DFT results

We ran r2SCAN on MoSi₂ (I4/mmm) (C11b structure, in shear on (010) along [100], other stresses relaxed) (remark: past the first instability in r2SCAN) and found that its d(Mo–Si) of the most stretched bond at shear strain γ = 17.5% is 2.819 angstrom, its d(Mo–Si) of the most stretched bond at shear strain γ = 21% is 2.869 angstrom, its d(Mo–Si) of the most stretched bond at shear strain γ = 24.5% is 2.921 angstrom, its d(Mo–Si) of the most stretched bond at shear strain γ = 28% is 2.975 angstrom, its d(Mo–Si) of the most stretched bond at shear strain γ = 31.5% is 3.030 angstrom and its d(Mo–Si) of the most stretched bond at shear strain γ = 35% is 3.080 angstrom.